When CdZnInOF5 (Cmmm) is calculated with r²SCAN+rVV10, the shear modulus is 31 GPa and the elastic modulus (E) is 86 GPa.
We ran r²SCAN on Cu3GeO4 (R3m) and found that its shear modulus is 36 GPa and its elastic modulus (E) is 95 GPa.
When Na2Nd3Te2Se3 (R3m) is calculated with r²SCAN, the shear modulus is 24 GPa and the elastic modulus (E) is 59 GPa.
When Sr7Mn4O15 (I4/mmm) is calculated with r²SCAN+U, the shear modulus is 90 GPa and the elastic modulus (E) is 223 GPa.
Measurements on ScAlO3 (perovskite, Pnma) find a shear modulus of 140 GPa (isotropic aggregate). We ran r²SCAN on ScAlO3 (R3c) and found that its shear modulus is 110 GPa and its elastic modulus (E) is 277 GPa.
We ran r²SCAN on Re7Ir (P-6m2) and found that its shear modulus is 210 GPa and its elastic modulus (E) is 535 GPa.
When HgSbTeO6 (P312) is calculated with r²SCAN+rVV10, the shear modulus is 25 GPa and the elastic modulus (E) is 68 GPa.
When Cr2B5 (P-3m1) is calculated with r²SCAN, the shear modulus is 247 GPa and the elastic modulus (E) is 574 GPa.
When BaSr2PbTe4 (Pmmm) is calculated with r²SCAN+rVV10, the shear modulus is 21 GPa and the elastic modulus (E) is 54 GPa.
We ran r²SCAN+rVV10 on AlSeBr (R3m) and found that its shear modulus is 15 GPa and its elastic modulus (E) is 37 GPa.
We ran r²SCAN+U on ZnFeO2 (P4_2/mmc) and found that its shear modulus is 34 GPa and its elastic modulus (E) is 94 GPa.
When Si3B3O9N (R32) is calculated with r²SCAN, the shear modulus is 10 GPa and the elastic modulus (E) is 28 GPa.
When Ge2Te3 (R-3m) is calculated with r²SCAN, the shear modulus is 7 GPa and the elastic modulus (E) is 18 GPa.
We ran r²SCAN on BeB2N2 (P3m1) and found that its shear modulus is 218 GPa and its elastic modulus (E) is 521 GPa.
When Mg2PdAgSnSb (Pmm2) is calculated with r²SCAN+rVV10, the shear modulus is 31 GPa and the elastic modulus (E) is 82 GPa.
We ran r²SCAN+rVV10 on Be5PoTe4 (R3m) and found that its shear modulus is 41 GPa and its elastic modulus (E) is 100 GPa.
We ran r²SCAN on monoclinic CaSi2O5 and found that its shear modulus is 78 GPa and its elastic modulus (E) is 204 GPa.
When Hf(CN2)2 (Pnnm) is calculated with r²SCAN+rVV10, the shear modulus is 20 GPa and the elastic modulus (E) is 44 GPa.
When HfNiGe (F-43m) is calculated with r²SCAN+rVV10, the shear modulus is 95 GPa and the elastic modulus (E) is 238 GPa.
When Cu2SiO4 (P4_2/mcm) is calculated with r²SCAN+U, the shear modulus is 37 GPa and the elastic modulus (E) is 100 GPa.
We ran r²SCAN+U on TiNb4V3O10 (C2/c) and found that its shear modulus is 128 GPa and its elastic modulus (E) is 313 GPa.
We ran PBEsol on filled Re3B-type V3PN and found that its shear modulus is 113 GPa and its elastic modulus (E) is 295 GPa.
When CaLaCrO4F3 (Cc) is calculated with r²SCAN, the shear modulus is 20 GPa and the elastic modulus (E) is 55 GPa.
We ran r²SCAN on In3S4 (C2/m) and found that its shear modulus is 31 GPa and its elastic modulus (E) is 77 GPa.
We ran r²SCAN on Cs2HgGe (Cmcm) and found that its shear modulus is 5 GPa and its elastic modulus (E) is 12 GPa.
We ran r²SCAN+rVV10 on V2Mo2O11 (Imm2) and found that its shear modulus is 45 GPa and its elastic modulus (E) is 110 GPa.
We ran r²SCAN on Ir3InB (Pm-3m) and found that its shear modulus is 106 GPa and its elastic modulus (E) is 280 GPa.
We ran r²SCAN+rVV10 on Cs3SnPTe2 (P2_1/c) and found that its shear modulus is 7 GPa and its elastic modulus (E) is 17 GPa.
When LaTcO5 (I4_1/amd) is calculated with r²SCAN, the shear modulus is 13 GPa and the elastic modulus (E) is 33 GPa.
When ordered Hg0.4Zn0.6Se (Imm2) is calculated with r²SCAN+rVV10, the shear modulus is 22 GPa and the elastic modulus (E) is 58 GPa.
We ran r²SCAN on K2LiVO4 (P2_1) and found that its shear modulus is 11 GPa and its elastic modulus (E) is 29 GPa.
When CaV4O11 (C2/m) is calculated with r²SCAN, the shear modulus is 24 GPa and the elastic modulus (E) is 57 GPa.